Computed values

Q: What does CCSD(T)//ωB97X-D3(BJ) give for the gas-phase dissociation IrCp(PH3) → Ir(PH3) + Cp (remark: not checked against measurements)?
A: The bond dissociation energy D_0 is 3.26 eV.